interstitial Cl near the interface of amorphous HfO2 on amorphous In3GaZn2O8, 0.3 Å into the amorphous In3GaZn2O8 from interface 2, bonded to 1 O + 1 Zn at charge +1, bonded to 2 Hf + 1 Zn at charge -1 | HISS (remark: one site in one model; shallow levels aren't counted; includes a wider rearrangement of the stack; the defect moves or rebonds away from this site) | stable charge state q at EF = EV (amorphous In3GaZn2O8): 1 e | stable defect charge for the Fermi level at the bottom of the conduction band of amorphous In3GaZn2O8: -1 e
interstitial O near the interface of amorphous Al2O3 on amorphous In3GaZn2O8, 2.2 Å into the amorphous Al2O3 from interface 1, bonded to 1 Al + 1 In + 1 O at charge +2, bonded to 2 Al + 1 In at charge -2 | TASK (remark: one site in one model; shallow levels aren't counted; the defect moves or rebonds away from this site; its depth differs with its charge) | stable charge state q at EF = EV (amorphous In3GaZn2O8): 1 e | stable defect charge for the Fermi level at the bottom of the conduction band of amorphous In3GaZn2O8: -2 e